Computed values

Al3Ga5As6Sb2 [Pm], neutral aluminum-on-antimony antisite defect (next to 1 Al and 3 Ga), supercell size: 32 atoms, reference: pure elements by DFT-r2SCAN (remark: doubtful) → formation energy E_f 1.95 eV
Cu2RhBa [R3m], neutral rhodium-site vacancy, supercell size: 32 atoms, reference: pure elements by DFT-PBEsol → formation energy E_f 0.73 eV